DFT results

Q: What does MS0 give for Sn4GeTe5 (I4/mmm)?
A: The E_form is -0.19 eV/atom.

Q: What does PET-OMat-S (machine-learned potential) give for CoNi6Sb (No. 123)?
A: The E_form is -0.03 eV/atom.

Q: What does DFT-PBEsol give for Y2Cu4Bi5 (I4/mmm)?
A: The E_form is -0.23 eV/atom.

Q: What does DFT-r2SCAN give for Cu2HgSiSe4 (No. 121)?
A: The E_form is -0.35 eV/atom.

Task: estimate the DFT-r2SCAN result for Nb2V6SiGe3 (No. 5) (remark: doubtful: it includes the strain energy of another functional's geometry).
Answer: E_form -0.29 eV/atom

Q: What does DFT (LDA) give for BaBiCuS2Se (Cmcm) (remark: doubtful: it includes the strain energy of another functional's geometry)?
A: The E_form is -0.96 eV/atom.

Q: What does SevenNet-0 (machine-learned potential) give for Rb2PdPtO4 (P1)?
A: The E_form is -0.96 eV/atom.

Task: estimate the SOGGA11 result for ZnHgSi2P4 (No. 82) (remark: doubtful: it includes the strain energy of another functional's geometry).
Answer: E_form -0.18 eV/atom

Task: estimate the DFT (LDA) result for Ca2In6SiGe (No. 38).
Answer: E_form -0.17 eV/atom

Task: estimate the DFT-PBEsol result for Ba2TiO3F2 (No. 129).
Answer: E_form -3.44 eV/atom

Q: What does rSCAN give for RbCuScF6 (No. 149) (remark: doubtful: it includes the strain energy of another functional's geometry)?
A: The E_form is -3.13 eV/atom.

Task: estimate the DFT-PBEsol result for MnCr2Co5 (No. 65).
Answer: E_form -0.01 eV/atom

Task: estimate the MS-PBEl result for NiCo6Ge (P-6m2) (remark: doubtful: it includes the strain energy of another functional's geometry).
Answer: E_form -0.07 eV/atom

Task: estimate the MACE-MPA-0 (machine-learned potential) result for Co10Au2In3Bi (No. 47).
Answer: E_form 0.28 eV/atom

Task: estimate the rev-vdW-DF2 result for Hf3ZrSe3Te5 (No. 156).
Answer: E_form -1.02 eV/atom

Q: What does DFT-HSE06 give for MgCu2TiTe4 (No. 82)?
A: The E_form is -0.55 eV/atom.

Task: estimate the DFT-r2SCAN result for Ca3Hf2Te7 (No. 139).
Answer: E_form -1.07 eV/atom

Q: What does HSE06+D3(BJ) give for InGaSeTe (No. 187)?
A: The E_form is -0.45 eV/atom.

Task: estimate the DFT-PBEsol result for TiVGe (No. 139).
Answer: E_form -0.63 eV/atom

Q: What does rev-vdW-DF2 give for Ge2BiSbSe6 (Cm) (remark: doubtful: it includes the strain energy of another functional's geometry)?
A: The E_form is -0.24 eV/atom.

Q: What does SevenNet-0 (machine-learned potential) give for ScCuO3 (No. 167)?
A: The E_form is -1.85 eV/atom.

Q: What does r²SCAN+D3(BJ) give for Cu2CdSnTe4 (No. 121) (remark: doubtful: it includes the strain energy of another functional's geometry)?
A: The E_form is -0.24 eV/atom.

Task: estimate the DFT-HSE06 result for Ta5C3P2 (No. 166).
Answer: E_form -0.84 eV/atom

Task: estimate the DFT-PBEsol result for Sr3Ca3Pb10 (C2).
Answer: E_form -0.46 eV/atom

Task: estimate the DFT-r2SCAN result for AgBiTe (No. 15).
Answer: E_form -0.05 eV/atom

Task: estimate the DFT-HSE06 result for Sr2CaBN3 (No. 123) (remark: doubtful: it includes the strain energy of another functional's geometry).
Answer: E_form -0.99 eV/atom

Task: estimate the r²SCAN+D3(BJ) result for Rb3NaAu2P2 (No. 6) (remark: doubtful: it includes the strain energy of another functional's geometry).
Answer: E_form -0.53 eV/atom

Q: What does SCAN+rVV10 give for Sn2SSe3 (No. 31) (remark: doubtful: it includes the strain energy of another functional's geometry)?
A: The E_form is -0.39 eV/atom.

Q: What does r²SCAN+SOC give for AuBiTe (No. 15) (remark: doubtful: it includes the strain energy of another functional's geometry)?
A: The E_form is -0.10 eV/atom.

Task: estimate the DFT-r2SCAN result for EuGaPb (No. 194) (remark: doubtful: it includes the strain energy of another functional's geometry).
Answer: E_form -0.60 eV/atom

Q: What does BLYP give for Hf3CoNi2Si3 (No. 156) (remark: doubtful: it includes the strain energy of another functional's geometry)?
A: The E_form is -0.38 eV/atom.

Q: What does DFT-r2SCAN give for Pd5Si2 (No. 15)?
A: The E_form is -0.60 eV/atom.